Simulation summary

strained cells' stresses (r2SCAN+rVV10) predicts that Cu2SiTe3 (Cc, #9) has a longitudinal (P-wave) modulus fed into AMSET of 100 GPa.
strained cells' stresses (r2SCAN) gives InKPSb3 (P2_1/m, #11) a longitudinal (P-wave) modulus fed into AMSET of 47 GPa.